Calculated properties

PtHf$_{3}$S$_{8}$ (No. 10) by r2SCAN+D3(BJ) => formation energy -1.51 eV per atom
PtPd6Au2 (C2/m), (100) surface, 8.3 Å film by r²SCAN => work function 5.04 eV